Compound, Symmetry, System, Functional, Remark, Result
the reaction SiBr2N(CH3)2* → N(CH3)2* + SiBr2* on Si-terminated HfSi(210) (axes b < c < a), -, -, harmonic transition-state theory on rev-vdW-DF2, "this method missed its lab check on barriers; the barrier may be far too high, as the path may not begin at the reactant's lowest pose", "log10(k_rev/s⁻¹) at 300 °C, per site at unit coverages 0.2"
"Ru(0001), with a quarter layer of O in hcp hollows (2×2)", -, "surface Ru atom (bonded to 9 Ru, and to Cl of the adsorbate; 1.2 Å below the adsorbate-free surface's top heavy atom) beside intact adsorbed GaCl3, coverage 0.99 per nm²", PBEsol ΔSCF on r²SCAN+rVV10 geometries, "its lab check passed, but had no case like this; at best metastable, as a reacted form is lower", "Ru 3d5/2 core-level binding energy (CLBE, Fermi-level reference, aligned to one measured peak) 279.71 eV; Ru 3d5/2 binding energy shift relative to the substrate peak -0.28 eV"
the reactant complex of the gas-phase ligand exchange Ir(Me-amd)(CO)2 + SiH2Cl2 → IrCl(CO)2 + SiH2ClN(C(CH3)(NCH3))(CH3), -, "singlet; Me-amd: N,N'-dimethylacetamidinate", ωB97X-D3(BJ), -, Ir–N separation for the bond that undergoes scission in the reaction 2.08 angstrom; Ir–N Mayer BO (bond cleaved in the reaction) 0.99; Si–Cl separation for the bond that undergoes scission in the reaction 2.06 angstrom; Si–Cl Mayer BO (bond cleaved in the reaction) 1.11; separation of the iridium and chlorine atoms between which the reaction forms a bond 4.93 angstrom; Ir-Cl MBO (bond formed on reaction) 0.00
"rock-salt MgO:Sc with 4 Sc substituting for Mg and 2 Mg vacancies, 16 formula units", -, "lowest-energy arrangement among those sampled, no residual stress, space group C2/m, pseudocubic axes a ≤ b ≤ c, single domain, 0 K, constant-strain conditions", LDA, "not checked against measurements; r2SCAN+rVV10 misses the rise in permittivity seen in real (Be,Mg)O films", large-signal permittivity along b over ±1 MV/cm 13.0; induced polarisation along the b axis at 1 MV/cm 1.06 μC cm⁻²; stored energy density ∫E dP from 0 to 1 MV/cm along b 0.53 J/cm³
In4AsP3, No. 215, "bromine substituting for phosphorus, ordered alloy, elemental reference states for all atomic chemical potentials", r²SCAN+rVV10 with HSE06 band edges, not checked against measurements, formation energy ΔE_f with the Fermi level at the center of the bandgap -0.04 eV; q minimizing the formation energy E_f(q) at E_F = E_g/2 above the VBM 2 e
monoclinic hafnium(IV) oxide, -, "defect pair of silicon substituting for hafnium and silicon substituting for hafnium, total magnetic moment 0 μB for q = -2 and 1 μB for q = -3, metastable configuration at q = -2", r²SCAN, "a lower electronic state was found; one charge is never the lowest (negative U); the pair isn't bound at some charges; one vibration describes it poorly; one charge would lose its carrier to a band; from an extrapolated curve; such barriers missed their lab check, and real ones can be far lower", classical barrier for electron capture at charge state -2 (configuration-coordinate diagram) 0.72 eV; Marcus barrier height for electron trapping at the defect with charge -2 0.44 eV
the reaction CH3OH* → CH3* + OH* on Mo(321) precovered with 6.3 Br per nm², -, 1.11 nm² cell, harmonic transition-state theory on optB88-vdW//rev-vdW-DF2, "the same calculation in rev-vdW-DF2 missed its lab check on clean surfaces' barriers; a structure isn't fully relaxed; the layer rearranges into a higher form than its reference, and a lower one may exist; a lower path, on which other bonds change too, may exist", "log10 of the forward rate coefficient in s⁻¹ at 200 °C 5.8; log10 of the forward rate coefficient in s⁻¹ at 300 °C 7.5; log10 of the forward rate coefficient in s⁻¹ at 400 °C 8.7; log10(k_rev/s⁻¹) at 300 °C, per site at unit coverages -5.4"
(101)-oriented alpha-cristobalite SiO2 with 4.9 Q3 Si-OH surface sites per nm², -, "band of the Si-O stretch of OH bonded to Hf and Si (one mode per cell) at the reacting site after the step O-HfCl3* + MeNH2 → O-HfCl2(NHMe)* + HCl (earlier: HfCl4 binds at O-H and loses Cl as HCl), 1.6 nm² supercell", GGA-PBEsol, not checked against measurements; another conformer than in r2SCAN+rVV10; the product may have lower forms, IR intensity per cell from the dynamic dipole normal to the surface 50 km/mol
(111) surface of CaF2, -, "reaction CaBr* + F* + SiBr4(g) → CaBr2* + SiFBr3(g) at a top Ca atom (originally bonded to 7 F), surface unit cell of 1.52 nm²", ωB97M-V//r²SCAN+rVV10, not checked against measurements; a state may be metastable, ΔE_rxn for the ligand-uptake step -0.69 eV
GaAs (F-43m) with F on 3.12% of the As sites (6.9×10²⁰ cm⁻³), -, "periodic array of neutral dopants, at the undoped r2SCAN lattice, site symmetry mm2, no spin-orbit coupling", LAK on r²SCAN geometries, not checked against measurements, change in energy with doping of the lowest level arising from valence band edge splitting -0.128 eV; Bloch spectral weight of the lowest level of the split VBM 56 %; change in energy with doping of the next-to-lowest level arising from valence band edge splitting 0.006 eV; second-lowest-sublevel spectral weight of the split valence band edge E_v 30 %
gas-phase conversion of Ga(C2H5)3 to Ga(CH3CH2O)(C2H5)2 via protonolysis by CH3CH2OH with release of C2H6, -, -, PBE0-D3(BJ)//ωB97X-D3(BJ), the same calculation in ωB97M-V missed its lab check on activation energies, "Δ‡H at 298 K (singlet PES, referenced to separated reactants) 20.2 kJ mol⁻¹"
(0001)-oriented β-Si3N4 capped with Cl and NH at respective areal densities of 6.0 and 6.0 per nm², -, "etch step (*N)2(*NH)SiCl + HF(g) + H2O(g) → (*N)(*NH)SiClF + *NH + H2O(g) (HF breaking the Si-N back bond (to *N), with H2O as the proton's relay), 1.50 nm² supercell", r²SCAN+rVV10, one edge is a state of the slab's back, "E_HOMO (slab, before reaction, vs. vacuum) -6.42 eV; vacuum-referenced lowest unoccupied eigenvalue of the slab prior to the step -1.85 eV; highest occupied eigenvalue of the reacted slab, referenced to the vacuum level, with no gas-phase products present -6.50 eV; vacuum-referenced energy of the slab's lowest unoccupied state after reaction and desorption of any volatile product -1.90 eV"
Sb_4 cluster on a 1T-PtSe2 monolayer, -, "lowest-energy structure found, unreacted with the surface", HSE06+D3(BJ)//r²SCAN+rVV10, the same calculation in r2SCAN+rVV10 missed its lab check, "per-atom atomization energy of the supported cluster, to free atoms and the bare surface 2.57 eV; ΔE of fission into supported clusters of size 2 and 2 2.81 eV"
pristine TiN(100), -, "N atom (bonded to 2 C and Hf, and to Ti of the surface; N-C 1.47 Å, N-Hf 2.16 Å, N-surface Ti 2.29 Å) of intact adsorbed HfCp(NMe2)3, coverage = 0.86/nm2", r²SCAN ΔSCF on r²SCAN+rVV10 geometries, not checked against measurements, "initial-state part of the N 1s shift (relative to N bonded to 2 C and Hf in gaseous HfCp(NMe2)3, a mean over 3 such atoms, after adding the adsorbate-free surface's work function) 1.33 eV"
single-layer AgInP2Se6 with the CuInP2S6 structure, -, "zero-polarization structure, full cell relaxation", r²SCAN, not checked against measurements; it has no polar well, relative energy (polar phase taken as zero) -0.02 meV per 10-atom cell
a single Zr adatom on Hf(0001), -, -, GGA-PBEsol, the same calculation in r2SCAN+rVV10 missed its lab check on barriers, minimum activation energy for surface diffusion by hopping 0.042 eV
reaction ScCp2Cl* → ScCp2* + Cl* on Al/Sc-terminated Al3Sc(111) precovered with 6.9 Cl per nm², -, 2.03 nm² surface supercell, harmonic transition-state theory on optB88-vdW//rev-vdW-DF2, "the same calculation in rev-vdW-DF2 missed its lab check on clean surfaces' barriers; an adsorbed state may be short-lived; the barrier may be too high, as the path starts above the reactants' lowest state; may be too fast, as any rise to the separated fragments isn't counted", log10 of the forward rate coefficient in s⁻¹ at 200 °C 1.7; log10 of the forward rate coefficient in s⁻¹ at 300 °C 3.4; log10 of the forward rate coefficient in s⁻¹ at 400 °C 4.6
β-gallium sesquioxide, -, "defect pair of magnesium substituting for gallium and germanium substituting for gallium, charge +1, spin 1/2, on the Ga site with 4 O at a mean 1.84 Å and the Ga site with 6 O at a mean 2.00 Å, about C1 symmetry, nucleus: Mg with 6 O at 1.99 to 2.11 Å, part of the defect, 2.1 Å from the atom with the most spin", HSE, the isotropic part lacks core polarization, A_iso(²⁵Mg) 1.47 MHz; ²⁵Mg axial hyperfine parameter b (A∥ = a + 2b) -0.21 MHz
gaseous SeO2Cl, -, name: chlorodioxoselenium, G0W0@ωB97X-D3(BJ)//ωB97X-D3(BJ), not checked against measurements, "BE of occupied level 7 (levels counted from the highest, degeneracies grouped) 13.3 eV; BE of occupied level 8 (levels counted from the highest, degeneracies grouped) 13.5 eV; BE of occupied level 9 (levels counted from the highest, degeneracies grouped) 15.4 eV; BE of occupied level 10 (levels counted from the highest, degeneracies grouped) 15.6 eV; BE of occupied level 11 (levels counted from the highest, degeneracies grouped) 16.2 eV; BE of occupied level 12 (levels counted from the highest, degeneracies grouped) 16.3 eV"
gas-phase conversion of SnCl2 to SnClI via protonolysis by HI with release of HCl, -, -, transition-state theory with Eckart tunneling on CCSD(T)//ωB97X-D3(BJ), "the same calculation in ωB97M-V missed its lab check on rates; overstated, as the saddle lies below the reactants; its basis overbinds saddles with such heavy atoms, so the barrier is probably too low", decadic logarithm of the reaction rate constant in cm³ per molecule per second at 100 °C in the high-pressure limit -12.2; decadic logarithm of the reaction rate constant in cm³ per molecule per second at 200 °C in the high-pressure limit -12.3; decadic logarithm of the reaction rate constant in cm³ per molecule per second at 300 °C in the high-pressure limit -12.4; decadic logarithm of the reaction rate constant in cm³ per molecule per second at 400 °C in the high-pressure limit -12.4
Si–As bond cleavage in SiF3–AsH2 (cluster model of As-doped Si) by aqueous HF2⁻, -, "extra explicit waters: 3, etchant: 1 M, mechanism: associative", PBE0-D3(BJ)/SMD//B3LYP-D4, "this method missed its lab check; the change with temperature is unreliable; rough, as its top isn't a saddle", log10 of the Eyring rate constant per bond (s⁻¹) at 80 °C and 1 M etchant 6.4
gaseous As(SH), -, name: (sulfanyl)arsenic, G0W0@ωB97X-D3(BJ)//ωB97X-D3(BJ), not checked against measurements, "BE of occupied level 7 (levels counted from the highest, degeneracies grouped) 14.5 eV; BE of occupied level 8 (levels counted from the highest, degeneracies grouped) 17.3 eV; BE of occupied level 9 (levels counted from the highest, degeneracies grouped) 18.8 eV; BE of occupied level 10 (levels counted from the highest, degeneracies grouped) 23.3 eV"
the reaction IrO3* → IrO2* + O* on Ir(100), -, -, RPBE//rev-vdW-DF2, "no saddle, as the path falls straight to the products", E_a along the proposed path (from the adsorbed reactant) 0.06 eV
"N/NiSi(010) (coverage 14.2 atoms nm⁻², clean starting surface, Pnma cell with b shortest)", -, surface unit cell of 1.13 nm², r²SCAN+rVV10, "a rebuilt layer, which a real surface needn't reach; from a provisional projection; the starting surface has a lower form", mean pre-modification ICOHP of the unbroken back bonds to Ni for a lifted surface Si atom that binds 3 added N -2.23 eV; average ICOHP(Si–Ni) after modification over the back bonds that remain intact for a lifted surface Si bound to 3 added N -1.81 eV
ScAl, No. 221, nickel substituting for scandium, r²SCAN, not checked against measurements; may not be converged with the cell's size, "defect formation energy of dissolved Ni, chemical potentials fixed by bulk Ni and bulk Sc 0.40 eV"
Nb3Al (triniobium aluminide), No. 223, "chemical (antisite) disorder, S_LRO = 0.75, versus 1 for the ordered crystal and 0 for random site occupancy", GGA-PBEsol, -, "root-mean-square displacement of atoms from their ideal lattice positions 0.05 angstrom; maximum principal strain of any cell against the equal-volume ideal crystal, uncertainty up to 2 percentage points 0.3 %"
pristine MgO(100), -, "O atom (bonded to H and C, and to Mg of the surface; donating an H bond to O) of intact adsorbed iPrOH, coverage = 0.71/nm2", r²SCAN on r²SCAN+rVV10 geometries, -, "atoms-in-molecules (AIM) charge on O in the ground state -1.25 e; Q_Bader of O (final state, incl. core-hole charge) -0.81 e; adsorbate's uptake of Bader electrons in response to core ionisation (overstates the charge transfer) 0.15"
gaseous BaCl2, -, name: barium dichloride, binary-encounter-Bethe (BEB) theory on G0W0 levels//ωB97X-D3(BJ), "not checked against measurements; too low, as an outer core shell is left out", "k_ion (Maxwellian electrons, k_BT = 2 eV) 6.4e-16 m³/s; k_ion (Maxwellian electrons, k_BT = 3 eV) 4.8e-15 m³/s; k_ion (Maxwellian electrons, k_BT = 5 eV) 2.7e-14 m³/s; k_ion (Maxwellian electrons, k_BT = 10 eV) 1.1e-13 m³/s"
B_Ru in a-Ru37Ta37N26, -, site average, RPBE on r²SCAN geometries, not checked against measurements; a learned potential made the glass; only 2 sites gave a value, E_sub (vs. bulk B and bulk Ru) 0.57 eV
Al(CH3)F2 adsorbed on the Al-terminated NiAl(100) surface, -, -, detailed balance with unit sticking on RPBE//rev-vdW-DF2, the same calculation in rev-vdW-DF2 missed its lab check on binding energies, base-10 logarithm of the desorption rate constant in s⁻¹ at 200 °C -1.7; base-10 logarithm of the desorption rate constant in s⁻¹ at 300 °C 1.5; base-10 logarithm of the desorption rate constant in s⁻¹ at 400 °C 3.8
polar orthorhombic (Pca21) ZrO2 with Sr on 3.12% of the cation sites and W on 3.12% of the cation sites, -, "stress-free, one quasi-random Zr30SrWO64 cell, uniform polarization reversal with oxygen crossing the cation planes, through Pbcm", r²SCAN+rVV10, not checked against measurements, "ferroelectric switching barrier 126.0 meV per formula unit; energy of the switched state relative to the initial state, with the dopant sites unchanged 0.6 meV per formula unit; half the switched polarization along c 67.1 μC cm⁻²"
interstitial H in amorphous In-Sn-Zn oxide (In:Sn:Zn = 4:1:1), -, "150-atom sample no. 6, Fermi level at the conduction band minimum, against ½H2", r²SCAN, a learned potential made the glass; not checked against measurements, "defect formation energy at the lowest-energy site, q = +1 -1.69 eV; ΔE_f(q = -1) at the lowest-energy site, with q = -1 limited to the hydride 1.53 eV"